Simulation summary

[PET-MAD-S 1.6 (machine-learned potential)] YSc₅N₆ [Cmmm]: B0 = 184 GPa
[DFT (PBE)] ordered W₀.₅Mo₀.₅SeTe [P3m1], substitutional arsenic impurity at the selenium site (As_Se) (next to 3 W), x_As = 25% (remark: doubtful: the moment doesn't fit the electron count, so bands are partly filled on this k-mesh): theoretical energy gap between occupied and unoccupied states = 0.000 eV
[DFT (PBE)] YAlO3 [R-3c], (11-20) surface, 10.6 Å film: VBM depth below vacuum = 6.45 eV
[DFT (PBEsol)] LuSi₂TaO₈ [I4̄m2]: theoretical Eg = 3.53 eV
[DFT (PBE)] ordered LaSe₀.₇₅S₀.₂₅ [Pm3̄m], substitutional iodine impurity at the sulfur site (I_S), sublattice concentration 1/4: substitution energy E_sub = 1.96 eV
[PET-OMat-S (machine-learned potential)] tantalum arsenide(1 1 0) slab [I4₁md], 6.1 Å thick film: γ_surf = 1.78 J/m²
[DFT (PBEsol)] CdSnSb₂ [R3m], substitutional gallium impurity at the cadmium site (Ga_Cd), sublattice concentration 1/7: DOS within ~0.4 eV of EF = 0.216 states/eV per atom
[DFT (PBEsol)] ZrO2 [Pca21], (100) surface, 10.5 Å film: VBM depth below vacuum = 7.34 eV
[DFT (PBEsol)] Li₂ScSbS₄ [C2/m]: volume per atom = 18.6 Å^3/atom
[DFT (PBEsol)] AlBAs2, (11-20) film, about 9 Å thick ({110} on the underlying cubic axes), with Sb for the outermost As: VBM depth below vacuum = 4.78 eV
[DFT (PBE)] ZrTi₂N₃ [C2/m], substitutional bismuth impurity at the titanium site (Bi_Ti), sublattice concentration 1/10: substitution energy E_sub = 7.68 eV
[PET-OMat-S (machine-learned potential)] CaSiTe₃ [R3m] (remark: doubtful: it includes the strain energy of another functional's geometry): formation enthalpy = -0.42 eV per atom
[r2SCAN meta-GGA] Hf4ZrN5 [C2/m]: cell parameter a = 10.63 Å, b = 3.198 Å, lattice parameter c = 7.847 Å
[PBE+D3] CsGaS₂-mC16(0 0 1) slab, 11.0 Å thick film (remark: doubtful: it includes the strain energy of another functional's geometry): γ_surf = 0.49 J/m²
[MACE-MPA-0 (machine-learned potential)] ordered CuGa₀.₅Al₀.₅O₂ [P3̄m1], neutral gallium on the copper site (Ga_Cu), 32-atom cell, μi = μi(pure element): E_form = 0.03 eV
[DFT (PBE)] Rb₄MoSeS₃ [R3m] (remark: doubtful): me* = 1.00 mₑ
[revTPSS] ordered Hg₀.₈Zn₀.₂Se(112̄0) slab [R3m], 6.5 Å thick film: VBM depth below vacuum = 5.48 eV
[DFT (PBE)] CuPt-type PtAg(101̄0) slab, 6.5 Å thick film: γ_surf = 1.30 J/m²
[DFT (PBE)] ordered ZnS₀.₈Se₀.₂ [I4̄], substitutional aluminum impurity at the zinc site (Al_Zn) (next to 4 S), sublattice concentration 1/15: cell parameter a = 8.749 Å, lattice parameter c = 5.537 Å, avg. dopant–NN distance (4 neighbors) = 2.311 Å, ΔV/V (per-atom volumes) = 1.687 %
[HSE06 hybrid DFT] LiBiCl₄ [C2/m], 2D form, 1 monolayer: theoretical Eg = 3.84 eV
[r2SCAN meta-GGA] MgCdHgTe₃ [C222]: formation enthalpy = -0.60 eV per atom
[DFT (PBEsol)] Zn4Te3S [P-43m], neutral S interstitial, 32-atom cell: maximum displacement of a host atom from its unrelaxed position = 1.041 Å
[DFT (PBE)] ZrBeSi [P6₃/mmc]: formation enthalpy = -0.76 eV per atom
[PBE+D3(BJ)] IGZO [R3m], substitutional cadmium impurity at the gallium site (Cd_Ga), sublattice concentration 1/4 (remark: doubtful): net μ_spin per cell = 0.000 Bohr magnetons, largest on-site spin moment = 0.000 Bohr magnetons
[HSE06@PBE] ordered GaSe₀.₅S₀.₅ [P3m1], 2D form, 2-layer stack (remark: doubtful): VBM depth below vacuum = 6.40 eV
[MACE-MPA-0 (machine-learned potential)] Ni₂AlAs(0 1 0) slab [Pmc2₁], 5.6 Å thick film: γ_surf = 0.76 J/m²
[DFT (PBE)] Sn2Pb5Si [Pm]: mean interatomic distance between silicon and its 4 nearest neighbouring atoms = 2.797 Å, mean interatomic distance between lead and its 4 nearest neighbouring atoms = 2.954 Å
[PBE+D3(BJ)] ordered GaTe₀.₂₅Se₀.₂₅S₀.₅ [P3m1]: volume per atom = 24.3 Å^3/atom
[MACE-MPA-0 (machine-learned potential)] WMo₂Si₆ [Immm]: volume per atom = 13.6 Å^3/atom
[DFT (PBE)] HfPtSe₃Te [P3m1], substitutional yttrium impurity at the hafnium site (Y_Hf), sublattice concentration 1/4 (remark: doubtful: it includes the strain energy of another functional's geometry): substitution energy E_sub = -0.85 eV
[DFT (PBEsol)] ordered Hf₀.₅Zr₀.₂₅Ti₀.₂₅O₂ [I4̄2m], neutral hafnium vacancy (V_Hf), 24-atom cell, μi = μi(pure element): E_form = 15.44 eV
[DFT (PBEsol)] Sc₂GaN₃(101̄0) slab [P3̄m1], 8.1 Å thick film: VBM depth below vacuum = 4.25 eV